methylated a-SiO2 slab modeling SiOCH, bearing 2.8 Si-CH3 groups and 1.4 OH groups per nm², diethyl disulfide adsorbed, cell footprint 1.45 nm² by transition-state theory on HSE06-D3(BJ)//r2SCAN+rVV10 (remark: not checked against measurements; one patch of a glass that a learned potential made; the slab may have a lower form) → Arrhenius activation energy of molecular desorption (250 °C) 0.76 eV, log10 of the rate constant of molecular desorption in s⁻¹ (150 °C) 8.0, log10 of the rate constant of molecular desorption in s⁻¹ (250 °C) 9.7, log10 of the rate constant of molecular desorption in s⁻¹ (350 °C) 10.9, log10 of the rate constant of molecular desorption in s⁻¹ (450 °C) 11.7
bare W(110), 2,2,6,6-tetramethyl-3,5-heptanedione (enol) adsorbed, 1.48 nm² cell by transition-state theory on optB88-vdW//r2SCAN+rVV10 (remark: not checked against measurements) → Arrhenius activation energy of molecular desorption (250 °C) 2.71 eV, log10 of the rate constant of molecular desorption in s⁻¹ (150 °C) -11.6, log10 of the rate constant of molecular desorption in s⁻¹ (250 °C) -5.4, log10 of the rate constant of molecular desorption in s⁻¹ (350 °C) -1.3, log10 of the rate constant of molecular desorption in s⁻¹ (450 °C) 1.7